Simulation summary

crystal, system, functional, remark, result
"a 6-atom Cu cluster on Si0.5Ge0.5(100)-(2×1), with one H on each dimer atom", "lowest form found, unreacted with the surface", rev-vdW-DF2, "the same calculation in r2SCAN+rVV10 missed its lab check; an atom lies within the surface; includes the cost of raising sunken adatoms to the surface; a larger cell may hold a lower, longer shape; rests on an intact structure that is metastable against reacting with the surface", binding energy per atom against isolated adatoms (positive if bound) 0.72 eV; energy to detach one atom as an isolated adatom 0.97 eV
gas-phase reaction Mo2O4Br4 → 2 MoO2Br2, -, RPBE//PBE0-D3(BJ), not checked against measurements, dissociation enthalpy at 298 K -19.2 kJ/mol
third intermediate in the aqueous cleavage of the Si-N bond of SiH(NH2)2-NHSiH3 (a cluster model of hydrogen-rich nitride or polysilazane) by acid hydrolysis with H3O⁺, "3 further explicit waters, etchant at 1 mol/L, associative path; at this point: adduct", ωB97M-V/SMD//B3LYP-D4, -, Si-N Wiberg bond order (bond to the leaving group) 0.75; intrinsic atomic orbital charge on the central Si 1.53 e; intrinsic atomic orbital charge on the leaving N -1.18 e; Si-O Wiberg bond order (new bond) 0.77
two-atom system of uncharged F and Rh in free space, "lowest electronic state found, relative to the separate atoms", scalar-relativistic CCSD(T), not checked against measurements, interaction energy (1.3 Å apart) 7.382 eV; interaction energy (1.4 Å apart) 2.420 eV; interaction energy (1.5 Å apart) -0.558 eV; interaction energy (1.6 Å apart) -2.338 eV